DFT results

DFT-r2SCAN run on AgSnO(PO₄) (No. 15) finished: Ag-projected mean phonon frequency = 91 cm^-1, Sn-projected mean phonon frequency = 204 cm^-1, P-projected mean phonon frequency = 628 cm^-1, O-projected mean phonon frequency = 490 cm^-1
r²SCAN + spin-orbit coupling run on samarium palladium arsenide SmPdAs (No. 186) (remark: The undoped crystal's own electrons and holes change the coefficient by 10 μV/K or more up to 10²⁰ per cm³ at 300 K, up to 10²⁰ at 600 K and up to 10²¹ at 900 K, and the second set's often at heavier doping and lower temperature too. Those values, of which some even have their sign reversed, hang on the overlap, and on giving electrons and holes the same relaxation time. r2SCAN can close a real gap. In the DFT code and without spin-orbit coupling, HSE06 gives these bands no gap) finished: Seebeck tensor component Saa at 300 K without doping = -7 uV/K, Seebeck tensor component Saa at 600 K without doping = 2 uV/K, Seebeck tensor component Saa at 900 K without doping = 12 uV/K, undoped c-axis Seebeck coefficient at 300 K = -46 uV/K, undoped c-axis Seebeck coefficient at 600 K = -85 uV/K, undoped c-axis Seebeck coefficient at 900 K = -106 uV/K